{"compound": "gas-phase reaction ZrCl2(NMe2)2 → ZrCl2(NMe2) + NMe2", "method": "a collision-limit estimate on r²SCAN-D4//PBE0-D3(BJ)", "remark": "not checked against measurements", "log10 of an upper bound on the high-pressure rate constant in s⁻¹ (200 °C)": -19.4, "log10 of an upper bound on the high-pressure rate constant in s⁻¹ (300 °C)": -12.7, "log10 of an upper bound on the high-pressure rate constant in s⁻¹ (400 °C)": -7.9}
{"compound": "the gas-phase reaction Hf(GeH3)Cl3 → HfCl3 + GeH3", "method": "a collision-limit estimate on r²SCAN-D4//PBE0-D3(BJ)", "remark": "not checked against measurements", "log10 of an upper bound on the high-pressure rate constant in s⁻¹ (200 °C)": -8.7, "log10 of an upper bound on the high-pressure rate constant in s⁻¹ (300 °C)": -4.1, "log10 of an upper bound on the high-pressure rate constant in s⁻¹ (400 °C)": -0.8}
{"compound": "gas-phase reaction Mg(thd)2 → Mg(thd) + thd", "system": "thd: 2,2,6,6-tetramethyl-3,5-heptanedionato", "method": "a collision-limit estimate on ωB97M-V//PBE0-D3(BJ)", "remark": "not checked against measurements", "log10 of an upper bound on the high-pressure rate constant in s⁻¹ (200 °C)": -37.8, "log10 of an upper bound on the high-pressure rate constant in s⁻¹ (300 °C)": -27.3, "log10 of an upper bound on the high-pressure rate constant in s⁻¹ (400 °C)": -19.9}
{"compound": "gas-phase reaction ZnCl(OMe) → ZnCl + OMe", "method": "a collision-limit estimate on CCSD(T)//PBE0-D3(BJ)", "remark": "not checked against measurements", "log10 of an upper bound on the high-pressure rate constant in s⁻¹ (200 °C)": -21.6, "log10 of an upper bound on the high-pressure rate constant in s⁻¹ (300 °C)": -14.8, "log10 of an upper bound on the high-pressure rate constant in s⁻¹ (400 °C)": -9.9}
{"compound": "gas-phase reaction WOCl4(NH2Me) → WOCl4 + MeNH2", "method": "a collision-limit estimate on PBE0-D3(BJ)", "remark": "not checked against measurements", "log10 of an upper bound on the high-pressure rate constant in s⁻¹ (200 °C)": 7.0, "log10 of an upper bound on the high-pressure rate constant in s⁻¹ (300 °C)": 8.9, "log10 of an upper bound on the high-pressure rate constant in s⁻¹ (400 °C)": 10.2}
{"compound": "the gas-phase reaction Si(NH2)2(NMe2)2 → Si(NH2)2(NMe2) + NMe2", "method": "a collision-limit estimate on CCSD(T)//PBE0-D3(BJ)", "remark": "not checked against measurements", "log10 of an upper bound on the high-pressure rate constant in s⁻¹ (200 °C)": -25.1, "log10 of an upper bound on the high-pressure rate constant in s⁻¹ (300 °C)": -17.1, "log10 of an upper bound on the high-pressure rate constant in s⁻¹ (400 °C)": -11.4}
{"compound": "gas-phase reaction LaCl3(thf) → LaCl3 + THF", "system": "thf: tetrahydrofuran", "method": "a collision-limit estimate on ωB97M-V//PBE0-D3(BJ)", "remark": "not checked against measurements", "log10 of an upper bound on the high-pressure rate constant in s⁻¹ (200 °C)": 4.1, "log10 of an upper bound on the high-pressure rate constant in s⁻¹ (300 °C)": 6.6, "log10 of an upper bound on the high-pressure rate constant in s⁻¹ (400 °C)": 8.4}
{"compound": "gas-phase reaction MgCl(NEtMe) → MgCl + NEtMe", "method": "a collision-limit estimate on r²SCAN-D4//PBE0-D3(BJ)", "remark": "not checked against measurements", "log10 of an upper bound on the high-pressure rate constant in s⁻¹ (200 °C)": -10.4, "log10 of an upper bound on the high-pressure rate constant in s⁻¹ (300 °C)": -5.4, "log10 of an upper bound on the high-pressure rate constant in s⁻¹ (400 °C)": -1.9}
{"compound": "gas-phase reaction Si(OH)4 → Si(OH)3 + OH", "method": "a collision-limit estimate on CCSD(T)//PBE0-D3(BJ)", "remark": "not checked against measurements", "log10 of an upper bound on the high-pressure rate constant in s⁻¹ (200 °C)": -44.7, "log10 of an upper bound on the high-pressure rate constant in s⁻¹ (300 °C)": -33.6, "log10 of an upper bound on the high-pressure rate constant in s⁻¹ (400 °C)": -25.9}
{"compound": "gas-phase reaction SiH2(thf) → SiH2 + THF", "system": "thf: tetrahydrofuran", "method": "a collision-limit estimate on r²SCAN-D4//PBE0-D3(BJ)", "remark": "not checked against measurements", "log10 of an upper bound on the high-pressure rate constant in s⁻¹ (200 °C)": 6.4, "log10 of an upper bound on the high-pressure rate constant in s⁻¹ (300 °C)": 8.3, "log10 of an upper bound on the high-pressure rate constant in s⁻¹ (400 °C)": 9.6}
{"compound": "gas-phase reaction SnH2F2 → SnHF2 + H", "method": "a collision-limit estimate on CCSD(T)//PBE0-D3(BJ)", "remark": "not checked against measurements", "log10 of an upper bound on the high-pressure rate constant in s⁻¹ (200 °C)": -17.3, "log10 of an upper bound on the high-pressure rate constant in s⁻¹ (300 °C)": -11.3, "log10 of an upper bound on the high-pressure rate constant in s⁻¹ (400 °C)": -7.1}
{"compound": "gas-phase reaction SbCl3(PMe3) → SbCl3 + PMe3", "method": "a collision-limit estimate on ωB97M(2)//PBE0-D3(BJ)", "remark": "not checked against measurements; at the collision or kT/h limit", "log10 of an upper bound on the high-pressure rate constant in s⁻¹ (300 °C)": 13.1, "log10 of an upper bound on the high-pressure rate constant in s⁻¹ (400 °C)": 13.1}
{"compound": "the gas-phase reaction NbBr5 → NbBr4 + Br", "method": "a collision-limit estimate on PBE0-D3(BJ)", "remark": "not checked against measurements", "log10 of an upper bound on the high-pressure rate constant in s⁻¹ (200 °C)": -6.1, "log10 of an upper bound on the high-pressure rate constant in s⁻¹ (300 °C)": -2.1, "log10 of an upper bound on the high-pressure rate constant in s⁻¹ (400 °C)": 0.7}
{"compound": "the gas-phase reaction Sn(NMe2)(OH)3 → Sn(OH)3 + NMe2", "method": "a collision-limit estimate on ωB97M-V//PBE0-D3(BJ)", "remark": "not checked against measurements", "log10 of an upper bound on the high-pressure rate constant in s⁻¹ (200 °C)": -7.5, "log10 of an upper bound on the high-pressure rate constant in s⁻¹ (300 °C)": -2.8, "log10 of an upper bound on the high-pressure rate constant in s⁻¹ (400 °C)": 0.4}
{"compound": "the gas-phase reaction Mo(OMe)6 → Mo(OMe)5 + OMe", "method": "a collision-limit estimate on ωB97M(2)//PBE0-D3(BJ)", "remark": "not checked against measurements", "log10 of an upper bound on the high-pressure rate constant in s⁻¹ (200 °C)": -5.9, "log10 of an upper bound on the high-pressure rate constant in s⁻¹ (300 °C)": -1.3, "log10 of an upper bound on the high-pressure rate constant in s⁻¹ (400 °C)": 1.8}
{"compound": "gas-phase reaction BH2Br → BH2 + Br", "method": "a collision-limit estimate on CCSD(T)//PBE0-D3(BJ)", "remark": "not checked against measurements", "log10 of an upper bound on the high-pressure rate constant in s⁻¹ (200 °C)": -32.4, "log10 of an upper bound on the high-pressure rate constant in s⁻¹ (300 °C)": -23.8, "log10 of an upper bound on the high-pressure rate constant in s⁻¹ (400 °C)": -17.8}
{"compound": "gas-phase reaction RuCp(dmpd) → RuCp + dmpd", "system": "dmpd: 2,4-dimethylpentadienyl", "method": "a collision-limit estimate on CCSD(T)//PBE0-D3(BJ)", "remark": "not checked against measurements", "log10 of an upper bound on the high-pressure rate constant in s⁻¹ (200 °C)": -38.3, "log10 of an upper bound on the high-pressure rate constant in s⁻¹ (300 °C)": -27.9, "log10 of an upper bound on the high-pressure rate constant in s⁻¹ (400 °C)": -20.7}
{"compound": "gas-phase reaction GeHI3 → GeHI2 + I", "method": "a collision-limit estimate on CCSD(T)//PBE0-D3(BJ)", "remark": "not checked against measurements", "log10 of an upper bound on the high-pressure rate constant in s⁻¹ (200 °C)": -9.8, "log10 of an upper bound on the high-pressure rate constant in s⁻¹ (300 °C)": -5.1, "log10 of an upper bound on the high-pressure rate constant in s⁻¹ (400 °C)": -1.7}
{"compound": "the gas-phase reaction GeCl3(Me-amd) → GeCl3 + Me-amd", "system": "Me-amd: N,N'-dimethylacetamidinato", "method": "a collision-limit estimate on ωB97M(2)//PBE0-D3(BJ)", "remark": "not checked against measurements", "log10 of an upper bound on the high-pressure rate constant in s⁻¹ (200 °C)": -17.0, "log10 of an upper bound on the high-pressure rate constant in s⁻¹ (300 °C)": -10.6, "log10 of an upper bound on the high-pressure rate constant in s⁻¹ (400 °C)": -6.0}
{"compound": "the gas-phase reaction AsH2(NH2) → AsH2 + NH2", "method": "a collision-limit estimate on ωB97M-V//PBE0-D3(BJ)", "remark": "not checked against measurements", "log10 of an upper bound on the high-pressure rate constant in s⁻¹ (200 °C)": -11.8, "log10 of an upper bound on the high-pressure rate constant in s⁻¹ (300 °C)": -6.6, "log10 of an upper bound on the high-pressure rate constant in s⁻¹ (400 °C)": -3.1}
{"compound": "gas-phase reaction Ta(NtBu)I3 → Ta(NtBu)I2 + I", "method": "a collision-limit estimate on ωB97M-V//PBE0-D3(BJ)", "remark": "not checked against measurements", "log10 of an upper bound on the high-pressure rate constant in s⁻¹ (200 °C)": -16.6, "log10 of an upper bound on the high-pressure rate constant in s⁻¹ (300 °C)": -10.5, "log10 of an upper bound on the high-pressure rate constant in s⁻¹ (400 °C)": -6.3}
{"compound": "gas-phase reaction MoF5(NH2) → MoF5 + NH2", "method": "a collision-limit estimate on PBE0-D3(BJ)", "remark": "not checked against measurements", "log10 of an upper bound on the high-pressure rate constant in s⁻¹ (200 °C)": -4.1, "log10 of an upper bound on the high-pressure rate constant in s⁻¹ (300 °C)": -0.1, "log10 of an upper bound on the high-pressure rate constant in s⁻¹ (400 °C)": 2.7}
{"compound": "gas-phase reaction RhCp(CO)(PF3) → RhCp(CO) + PF3", "method": "a collision-limit estimate on ωB97M(2)//PBE0-D3(BJ)", "remark": "not checked against measurements; a ground state's spin is unsure", "log10 of an upper bound on the high-pressure rate constant in s⁻¹ (200 °C)": -8.1, "log10 of an upper bound on the high-pressure rate constant in s⁻¹ (300 °C)": -3.4, "log10 of an upper bound on the high-pressure rate constant in s⁻¹ (400 °C)": 0.0}
{"compound": "gas-phase reaction Hf(CH2Ph)(NMe2)3 → Hf(NMe2)3 + CH2Ph", "method": "a collision-limit estimate on PBE0-D3(BJ)", "remark": "not checked against measurements", "log10 of an upper bound on the high-pressure rate constant in s⁻¹ (200 °C)": -11.9, "log10 of an upper bound on the high-pressure rate constant in s⁻¹ (300 °C)": -6.3, "log10 of an upper bound on the high-pressure rate constant in s⁻¹ (400 °C)": -2.3}
{"compound": "gas-phase reaction GaH3(OH2) → GaH3 + H2O", "method": "a collision-limit estimate on ωB97M(2)//PBE0-D3(BJ)", "remark": "not checked against measurements", "log10 of an upper bound on the high-pressure rate constant in s⁻¹ (200 °C)": 10.4, "log10 of an upper bound on the high-pressure rate constant in s⁻¹ (300 °C)": 11.3, "log10 of an upper bound on the high-pressure rate constant in s⁻¹ (400 °C)": 11.9}
{"compound": "gas-phase reaction MoCl3(NMe2)2 → MoCl2(NMe2)2 + Cl", "method": "a collision-limit estimate on r²SCAN-D4//PBE0-D3(BJ)", "remark": "not checked against measurements; a ground state's spin is unsure; the program warned about an electronic state", "log10 of an upper bound on the high-pressure rate constant in s⁻¹ (200 °C)": -18.6, "log10 of an upper bound on the high-pressure rate constant in s⁻¹ (300 °C)": -12.6, "log10 of an upper bound on the high-pressure rate constant in s⁻¹ (400 °C)": -8.3}
{"compound": "gas-phase reaction SnPh4 → SnPh3 + Ph", "method": "a collision-limit estimate on ωB97M(2)//PBE0-D3(BJ)", "remark": "not checked against measurements", "log10 of an upper bound on the high-pressure rate constant in s⁻¹ (200 °C)": -17.8, "log10 of an upper bound on the high-pressure rate constant in s⁻¹ (300 °C)": -11.1, "log10 of an upper bound on the high-pressure rate constant in s⁻¹ (400 °C)": -6.5}
{"compound": "gas-phase reaction MnI(CO)5 → MnI(CO)4 + CO", "method": "a collision-limit estimate on PBE0-D3(BJ)", "remark": "not checked against measurements", "log10 of an upper bound on the high-pressure rate constant in s⁻¹ (200 °C)": 4.0, "log10 of an upper bound on the high-pressure rate constant in s⁻¹ (300 °C)": 6.6, "log10 of an upper bound on the high-pressure rate constant in s⁻¹ (400 °C)": 8.3}
{"compound": "gas-phase reaction Mo(O)Et4 → Mo(O)Et3 + Et", "method": "a collision-limit estimate on PBE0-D3(BJ)", "remark": "not checked against measurements", "log10 of an upper bound on the high-pressure rate constant in s⁻¹ (200 °C)": 7.7, "log10 of an upper bound on the high-pressure rate constant in s⁻¹ (300 °C)": 10.0, "log10 of an upper bound on the high-pressure rate constant in s⁻¹ (400 °C)": 11.7}
{"compound": "gas-phase reaction MoO2Br2 → MoOBr2 + O", "method": "a collision-limit estimate on ωB97M-V//PBE0-D3(BJ)", "remark": "not checked against measurements; unsure, as CCSD(T) disagrees", "log10 of an upper bound on the high-pressure rate constant in s⁻¹ (200 °C)": -43.3, "log10 of an upper bound on the high-pressure rate constant in s⁻¹ (300 °C)": -32.6, "log10 of an upper bound on the high-pressure rate constant in s⁻¹ (400 °C)": -25.1}
{"compound": "gas-phase reaction InCl2(NHtBu) → InCl2 + NHtBu", "method": "a collision-limit estimate on ωB97M(2)//PBE0-D3(BJ)", "remark": "not checked against measurements", "log10 of an upper bound on the high-pressure rate constant in s⁻¹ (200 °C)": -10.8, "log10 of an upper bound on the high-pressure rate constant in s⁻¹ (300 °C)": -5.5, "log10 of an upper bound on the high-pressure rate constant in s⁻¹ (400 °C)": -1.7}
{"compound": "gas-phase reaction Ga(allyl)3 → Ga(allyl)2 + allyl", "method": "a collision-limit estimate on r²SCAN-D4//PBE0-D3(BJ)", "remark": "not checked against measurements", "log10 of an upper bound on the high-pressure rate constant in s⁻¹ (200 °C)": -3.6, "log10 of an upper bound on the high-pressure rate constant in s⁻¹ (300 °C)": 0.4, "log10 of an upper bound on the high-pressure rate constant in s⁻¹ (400 °C)": 3.2}